{"compound": "TlSbP2S6", "space_group": "P21", "system": "Cd substituting for Tl, 1 in 4", "method": "r2SCAN", "energy of substitution [eV]": 1.13}
{"compound": "Hf2ZrAl", "space_group": "P4/mmm", "system": "Si substituting for Al, 1 in 8", "method": "r²SCAN+SOC", "energy of substitution [eV]": -0.13}
{"compound": "NbGe2", "space_group": "P3212", "system": "Zn substituting for Ge, 1 in 18", "method": "HSE06", "energy of substitution [eV]": 0.29}
{"compound": "YInO3", "space_group": "P63cm", "system": "Mo substituting for In, 1 in 6", "method": "r2SCAN", "energy of substitution [eV]": 1.38}
{"compound": "D024 TiPt3", "space_group": "P63/mmc", "system": "Au substituting for Pt (site 1 of 2), 1 in 24", "method": "r²SCAN+D3(BJ)", "remark": "doubtful: it includes the strain energy of another functional's geometry", "energy of substitution [eV]": 0.99}
{"compound": "Cu2SnCl6", "space_group": "R3", "system": "I replacing Cl (site 2 of 2), 1 in 24", "method": "r²SCAN+rVV10", "energy of substitution [eV]": 0.77}
{"compound": "Ti3C2Si", "space_group": "P63/mmc", "system": "Cr substituting for Ti (3-fold site), 1 in 24", "method": "HSE06", "energy of substitution [eV]": 3.04}
{"compound": "Y3MnAl3Si2", "space_group": "P-62m", "system": "Sc replacing Y, 1 in 9", "method": "PBEsol", "remark": "not the ground state", "energy of substitution [eV]": 0.15}
{"compound": "dimanganese boride", "space_group": "I4/mcm", "system": "Mo replacing Mn, 1 in 16", "method": "SevenNet-l3i5 (machine-learned potential)", "energy of substitution [eV]": 0.83}
{"compound": "Cd3Hg3S4Se2", "space_group": "P3m1", "system": "I replacing Se (next to 4 Cd), 1 in 6", "method": "PBEsol+D3", "remark": "doubtful: it includes the strain energy of another functional's geometry", "energy of substitution [eV]": 0.48}
{"compound": "InAl4P3Sb2", "space_group": "R3m", "system": "Sn substituting for In, 1 in 4", "method": "vdW-DF2", "energy of substitution [eV]": 0.96}
{"compound": "AuAl", "space_group": "Cmcm", "system": "Cd replacing Al, 1 in 12", "method": "r²SCAN+SOC", "energy of substitution [eV]": 0.56}
{"compound": "SrMgIn3", "space_group": "I-4m2", "system": "Ag replacing In (5-fold site), 1 in 15", "method": "SCAN+rVV10", "remark": "doubtful: it includes the strain energy of another functional's geometry", "energy of substitution [eV]": 0.14}
{"compound": "V2MoMn", "space_group": "Fm-3m", "system": "Zn substituting for Mn, 1 in 8", "method": "r2SCAN", "energy of substitution [eV]": 0.47}
{"compound": "diindium pentatelluride", "space_group": "P1", "system": "Si replacing In (site 2 of 2), 1 in 8", "method": "r²SCAN+D3(BJ)", "energy of substitution [eV]": 1.85}
{"compound": "Pd3S", "space_group": "Cmcm", "system": "Bi replacing Pd (9-fold site), 1 in 24", "method": "BEEF-vdW", "remark": "doubtful: it includes the strain energy of another functional's geometry", "energy of substitution [eV]": 0.56}